| Compound | Symmetry | Functional | Remark | Mixing energy relative to K2MoCl4Br2 and Rb2MoCl4Br2 in the C2/m structure [meV atom⁻¹] |
|---|---|---|---|---|
| RbKMoCl4Br2 | C2 | HSE06 | doubtful: the cell and its end members may not have kept one structure | 1.501 |